Simulation summary

| crystal | case | theory | remark | result |
|---|---|---|---|---|
| clean Ta(110) | ordered monolayer of the thiol C11H25NS (R-SH → RS* + ½ H2, R = 11-aminoundecyl), grafting density 4.35 molecules/nm², 1 per simulation cell | rev-vdW-DF2 | not checked against measurements | ΔE_rxn per molecule (vs uncoated surface + gas, negative if favourable) -3.70 eV; ΔE_rxn per unit area (vs uncoated surface + gas, negative if exothermic) -16.1 eV/nm²; bare-substrate work function 4.98 eV |
| clean Pt(111) | ordered monolayer of the carboxylic acid C13H26O2 (R-COOH → RCOO* + ½ H2, R = dodecyl), grafting density 5 molecules/nm², 1 per simulation cell | r2SCAN+rVV10 on rev-vdW-DF2 geometries | not checked against measurements | ΔE_rxn per molecule (vs uncoated surface + gas, negative if favourable) -1.33 eV; bare-substrate work function 5.84 eV |